1. Ca4In7RhO16 (Pm): DFT-r2SCAN elastic shear modulus 73 GPa, Young's modulus 189 GPa
2. Na2MgCl4 (Imma): r2SCAN+rVV10 elastic shear modulus 6 GPa, Young's modulus 18 GPa
3. Rb$_2$Zr$_{21}$O$_6$N$_{18}$ (P-62m, No. 189): DFT-r2SCAN elastic shear modulus 96 GPa, Young's modulus 243 GPa
4. Pd$_{11}$Se$_{10}$ (P4/mmm, No. 123): DFT-PBEsol elastic shear modulus 28 GPa, Young's modulus 76 GPa